PBE+D3(BJ) predicts that a Se dopant on an As site (Se<sub>As</sub>) (next to 3 Ga and 1 In) in Ga<sub>2</sub>In<sub>3</sub>As<sub>2</sub>Sb<sub>3</sub> (Cm) (1 in 6) (remark: doubtful: it includes the strain energy of another functional's geometry) has a substitution energy E<sub>sub</sub> of -0.26 eV.
PBE+D3(BJ) predicts that a sheet of cadmium chloride CdCl<sub>2</sub> (R-3m) (3 layers) has a conduction band minimum below the vacuum level of 4.34 eV.
HSE06 predicts that a (010) film of ScInN2 (about 8 Å thick ({110} on the underlying cubic axes), with Al for the outermost Sc) (remark: doubtful) has an E<sub>vac</sub> − E<sub>F</sub> of 5.19 eV.
PBE gives the ruthenium nickel tin silicide RuNiSnSi (Pmn2<sub>1</sub>) a cell parameter a of 3.682 angstrom, a unit cell dimension b of 6.276 angstrom, a unit-cell parameter c of 5.525 angstrom, a density of 7.975 g/cm^3, a ⟨d<sub>NN</sub>⟩ of 2.414 angstrom and a minimum interatomic distance of 2.292 angstrom.
PET-OMAD-S (machine-learned potential) predicts that the (100) face of barium copper gallium phosphide BaCuGaP<sub>2</sub> (I-4m2) (7.9 Å film) has a surface energy per unit area of 0.67 J m⁻².
MACE-MPA-0+D3(BJ) (machine-learned potential) predicts that a sheet of Bi<sub>2</sub>Y<sub>2</sub>Se<sub>3</sub>Te<sub>3</sub> (Cm) (1 layer) has a cleavage energy of 0.44 J m⁻².
PBEsol predicts that MoWO4 (Pc) has an average nearest-neighbor distance around W (CN = 6) of 1.999 angstrom.
LDA gives the platinum palladium silicide PtPdSi<sub>2</sub> (Pmn2<sub>1</sub>) (under +1.6% of biaxial strain in the (001) plane (on the ordered crystal's own axes)) an electronic DOS in a window of about ±0.4 eV centered on the Fermi energy of 0.258 states/eV per atom.
PBE gives the (11-20) surface of 1H-CaAlSi (P-6m2) (4.2 Å film) an electronic DOS in a window of about ±0.2 eV centered on the Fermi energy of 1.136 states/eV per atom.
PET-OMat-S+D3(BJ) (machine-learned potential) predicts that an I dopant on a Se site (I<sub>Se</sub>) (site 1 of 3) in GaIn<sub>3</sub>Se<sub>3</sub>S (P3m1) (1 in 12) has a substitution energy E<sub>sub</sub> of 0.47 eV.
PET-OMAD-S (machine-learned potential) gives GePb<sub>2</sub>SiC<sub>3</sub>Sn (P1) an average volume per atom of 17.9 Å^3/atom.
PET-OMat-S+D3(BJ) (machine-learned potential) gives a sheet of Hf<sub>2</sub>N<sub>2</sub>ClBr (R3m) (1 layer) a cleavage energy of 0.31 J m⁻².
rSCAN predicts that the (001) face of villiaumite (NaF) (4.7 Å film) (remark: doubtful: it includes the strain energy of another functional's geometry) has a surface energy per unit area of 0.38 J m⁻².
LDA gives ScCuAsCl (R3m) an electronic DOS in a window of about ±0.2 eV centered on the Fermi energy of 0.879 states/eV per atom and a mean Fermi velocity ⟨v<sub>F</sub>⟩ of 2.652 10⁵ m/s.
PBE predicts that the (110) face of ZrHfCN (P4/mmm) (4.6 Å film) has an electronic DOS in a window of about ±0.2 eV centered on the Fermi energy of 0.309 states/eV per atom.
PBE gives the (11-20) face of yttrium tantalum carbide YTaC<sub>2</sub> (R-3m) (6.5 Å film) a calculated bandgap of 0.00 eV.